Simulation summary

crystal  space group  case  theory  remark  a_iso(¹¹⁹Sn) [MHz]  A_dip(¹¹⁹Sn) (A∥ = A_iso + 2A_dip) [MHz]
rutile SnO2  P42/mnm  Os on Sn's site, charge +1, spin 3/2, about D2h symmetry, nucleus: Sn with 6 O at 2.05 to 2.12 Å, 3.72 Å from the atom with the most spin, mean of 4 alike  DD-PBE0 on HSE06 geometries  the isotropic part lacks core polarization  -15.1  -1.69